DFT results

Formula  Space group  Case  Functional  Average lattice parameter a referred to the host unit cell [Å]  Mean c lattice constant per host cell [Å]
Ru  P63/mmc  ordered alloy with Re on 1 of 16 Ru sites, neutral Ru15Re cell of symmetry P-6m2  r²SCAN  2.707  4.271